Simulation summary

Q: What does r2SCAN-D4//ωB97X-D3(BJ) give for ion-pair production in the gas phase (e + SbH₂(NCO) → SbH₂⁺ + NCO⁻ + e) (remark: not checked against measurements)?
A: The 0 K thermochemical limit for the reaction is 8.57 eV.